First-principles data

| Formula | Symmetry | System | Functional | Remark | Result |
|---|---|---|---|---|---|
| Cd3Mg2S4Se | No. 160 | - | HSE06 | - | theoretical band gap 2.12 eV |
| NaH4O2I | No. 2 | Cl substituting for I (Cl_I), substitution level 1/6 | r2SCAN+D3(BJ)-ATM | - | substitution energy -0.65 eV |
| Mg5Se2S2Te | No. 8 | - | HSE06 | - | density 3.847 g/cm³; mean distance to the nearest neighbour 2.601 Å; lattice constant a 12.16 Å; lattice constant b 5.483 Å; lattice constant c 8.610 Å; β of the conventional cell 134.9 ° |
| RhAsTe | No. 198 | - | r2SCAN | - | volume 19.9 Å³/atom |
| HfPdAgAl | F-43m | (110) surface, 9.1 Å film | MS-PBEl | - | surface energy 1.46 J/m2 |
| Pd4Au4Ag | I4/mmm | (100) surface, 8.4 Å film | rev-vdW-DF2 | - | work function 5.40 eV |
| BiLa2SbO4Te2 | No. 38 | - | PBEsol | - | volume 20.1 Å³/atom |
| CsKZnSn | Ama2 | neutral Zn vacancy, 32-atom cell | r2SCAN50 | - | theoretical widest gap near the Fermi level 2.329 eV; theoretical gap between filled and empty levels 2.329 eV |
| Ti2Pt3S5Se5 | P3m1 | neutral S vacancy (site 2 of 5), 45-atom cell | r2SCAN+D3(BJ) | - | density of states within about 0.4 eV of the Fermi level 0.294 states/eV per atom |
| FeNi3(100) slab | No. 129 | thickness t = 7.3 Å | PBEsol | - | density of states within about 0.2 eV of the Fermi level 1.389 states/eV per atom; spin polarisation near the Fermi level -72.89 %; largest spin moment on one atom 2.847 μB |
| InSr2As2(100) slab | No. 36 | thickness t = 8.6 Å | r2SCAN | - | theoretical smallest direct gap 0.553 eV |
| ordered PbS0.4Se0.6(010) slab | No. 71 | thickness t = 12.1 Å | HSEsol | - | ionization potential 4.83 eV |
| dimanganese boride | No. 140 | O substituting for B (O_B), 25% O doping | HSE06 | - | density of states within about 0.4 eV of the Fermi level 0.483 states/eV per atom |
| ordered In0.5Ga0.5Se | No. 51 | Hg substituting for In (Hg_In), substitution level 1/8 | r2SCAN+D3(BJ) | - | lattice constant a 16.33 Å; lattice constant b 3.902 Å; lattice constant c 6.806 Å; mean distance from the doped site to its 4 nearest neighbours 2.660 Å; change in volume per atom -1.159 % |
| CoTeBr | Cm | I substituting for Te, 1 in 12 | rVV10 | doubtful | substitution energy 0.07 eV |
| ZnCd4SeTe4(100) slab | No. 119 | thickness t = 4.5 Å | HSE06 | - | electron affinity 3.29 eV |
| Ir2Ni | I4/mmm | (001) surface, 10.8 Å film | r2SCAN | - | surface energy 3.21 J/m2 |
| Pt4Sr3Ge2(001) slab | No. 12 | thickness t = 8.5 Å | HSE06 | - | theoretical band gap 0.00 eV |
| ordered In0.25Ga0.75P | No. 38 | Cd substituting for In (Cd_In), substitution level 1/4 | r2SCAN+rVV10 | - | substitution energy 1.21 eV |
| HfTi2C2N | P3m1 | (11-20) surface, 9.3 Å film | PBEsol | - | surface energy 3.62 J/m2 |
| Ir2WTi3(101) slab | No. 123 | thickness t = 8.8 Å | r2SCAN+rVV10 | - | work function 4.26 eV |
| Zn8Au3La3 | No. 2 | - | vdW-DF-cx | - | density of states within about 0.4 eV of the Fermi level 0.529 states/eV per atom |
| Ga4Co2Fe | No. 139 | neutral antisite Fe on the Ga sublattice (Fe_Ga), 28-atom cell, chemical potentials of the pure elements | BEEF-vdW | doubtful: it includes the strain energy of another functional's geometry | formation energy 0.38 eV |
| Zn2KCsAs2 | No. 164 | - | PBEsol | - | hole mass (harmonic mean over directions) 0.081 m_e; shear modulus (Hill average) 23.62 GPa; Young's modulus (Hill average) 57.62 GPa; elastic constant C11 96.61 GPa; elastic constant C12 28.64 GPa |